First-principles data

compound & symmetry & functional & bulk modulus K [GPa] \\
\hline
Co3Ni5 & #65 & MEAM (force field) & 201 \\
Cs2RbIn9 & I-4m2 & PET-MAD-S 1.6 (machine-learned potential) & 25 \\
CaLa4Au5 & #123 & PET-OMAD-S (machine-learned potential) & 65 \\
ZrRhPdAl & #119 & PET-OMat-S (machine-learned potential) & 158 \\